Simulation summary

With RPBE ΔSCF on r2SCAN+rVV10 geometries, we obtain for an O atom (in H2O; bonded to 2 H, and to Al of the surface) of reacted H2O2 (split into H2O (on Al) and O (on Al)) on bare Al(111) surface (adsorption density 0.91 nm⁻²) (remark: its lab check passed, but had no case like this; other products may be lower) a BE(O 1s) relative to the Fermi edge with single-line experimental calibration of 534.52 eV.
With DFT-r2SCAN, we obtain for a Re_In center in ordered In₀.₁₂₅Al₀.₈₇₅N [Cm, #8] (alloy with an ordered atomic arrangement) (remark: the spin is unsure) an unpaired-electron count n_unp at a net charge of +4 of 0.0, an unpaired-electron count n_unp at a net charge of +3 of 1, an unpaired-electron count n_unp at a net charge of +2 of 2, an unpaired-electron count n_unp at a net charge of +1 of 1, an unpaired-electron count n_unp at a net charge of 0 of 0.0 and a Re local moment for q = +3 (PAW sphere) of 0.74 μ_B.
Calculations on a surface O atom (bonded to 2 Hf, and to Si of the adsorbate; accepting an H bond from O; 0.3 Å below the adsorbate-free surface's top heavy atom) beside intact adsorbed SiF4 on monoclinic HfO₂(001) after amination, with bridge-bonded NH₂ at 3.8 nm⁻² and bridge-bonded OH at 3.8 nm⁻² (adsorption density 0.95 nm⁻²) with r2SCAN on r2SCAN+rVV10 geometries (remark: the surface is metastable, as it has a lower form) yield a ground-state Bader charge of O of -1.45 e and an atoms-in-molecules (AIM) charge on O with the core vacancy present and its charge counted of -0.87 e.
With ωB97M-V/C-PCM//B3LYP-D4, we obtain for aqueous Zr-O scission with HF₂⁻ as the etching species (Zr(OH)₃-OZr(OH)₃ cluster for ZrO₂) (microsolvated by 6 extra waters, 1 mol/L etchant, metal binds the entering ligand first) (remark: this method missed its lab check; the metal has fewer neighbors than in many solids, so may react far more easily than its film; the metal may hold too few waters; ωB97M-V's barriers on metals are below measured ones; forms with a further bridge, which can be much lower, were left out) a Gibbs free energy barrier at 25 °C (largest rise from the reactants or any preceding minimum) of 54.6 kJ mol⁻¹ and a log10(k_Eyring/s⁻¹) per bond at 25 °C with 1 mol/L etchant of 3.2.
Calculations on a short-circuited Pt(111)/Hf₀.₅Zr₀.₅O₂(111)/Pt(111) capacitor with the film in the ferroelectric Pca2_1 phase (6 cation planes thick, ordered alloy, fcc Pt strained to fit the film, abrupt single-domain model, polarization counted from cubic fluorite, with 1/2 O removed for each outermost cation at its top interface, at the bottom electrode) with RPBE on r2SCAN+rVV10 geometries (remark: the same calculation in r2SCAN+rVV10 missed its lab check; an electrode reconstructed; includes any change in the interface's bonding) yield a ferroelectric modulation of the electron barrier height (polarisation away from minus towards the electrode) of 0.06 eV.
Calculations on gaseous YCl2(OtBu) (name: (tert-butoxo)dichloroyttrium) with ωB97M-V//ωB97X-D3(BJ) yield an Y-centred 5s character of the orbital holding the additional electron in the structurally relaxed anion of 46 %, an Y-centred 4d character of the orbital holding the additional electron in the structurally relaxed anion of 27 %, an excess-electron orbital weight outside the occupied free-atom shells (relaxed anion) of 24 % and an RMS radius of the excess-electron orbital in the relaxed anion of 2.3 angstrom.
Calculations on a 3C-SiC crystal (F-43m) with 1.5×10²¹ beryllium atoms per cubic centimeter incorporated on 3.12% of its carbon sites (neutral impurities periodically arranged on sites of -42m symmetry, undoped crystal's r2SCAN cell dimensions, no spin-orbit interaction) with HSE06 on r2SCAN geometries (remark: not checked against measurements; another form is close in energy, and other methods may prefer it) yield a doping-induced shift ΔE of the lowest sublevel of the split CB edge for minority-spin electrons of 0.076 eV, a spectral weight of the lowest level of the split conduction band edge (minority spin) of 33 %, a dopant-induced shift ΔE of the second-lowest sublevel of the minority-spin conduction-band edge of 0.148 eV and a spectral weight of the next-to-lowest minority-spin level formed by the splitting of the bottom of the conduction band of 63 %.
Calculations on Ru(EtCp)2 adsorbed on fluorinated rutile SnO2(110), with 4.7 terminal F and 4.7 bridging F per nm² (not dissociated, surface concentration 0.78E14 cm-2) with RPBE-D3//r2SCAN+rVV10 (remark: not checked against measurements; the gap nearly closes, so it's sensitive to the cell and method; depends on the slab's thickness) yield a ΔE_ads (negative means binding) of -1.88 eV.